First-principles data

Be₄Hg₂S₃Se₃ in P3m1, no. 156 by GGA-PBEsol => V/N 18.9 Å³ per atom
SiS2F5 in C2/m by r²SCAN+D3(BJ) => V/N 14.2 Å³ per atom
Ta2Al in Fmmm by PET-MAD-S 1.6 (machine-learned potential) => V/N 17.1 Å³ per atom
Zn₄Ni₂Y in I4/mmm, no. 139 by AM05 => V/N 14.2 Å³ per atom